Calculated properties

| Compound | System | Theory | Remark | Electron-impact total ionization cross section (TICS) at 70 eV [Å²] | Electron-impact total ionization cross section (TICS) at 100 eV [Å²] | Electron-impact total ionization cross section (TICS) at 200 eV [Å²] | Electron-impact total ionization cross section (TICS) at 500 eV [Å²] | Electron-impact total ionization cross section (TICS) at 1000 eV [Å²] |
|---|---|---|---|---|---|---|---|---|
| gaseous ZnH(hmds) | name: (bis(trimethylsilyl)amido)hydridozinc | binary-encounter-Bethe (BEB) theory on G0W0 levels//ωB97X-D3(BJ) | not checked against measurements | 31.2 | 30.2 | 24.0 | 14.3 | 8.76 |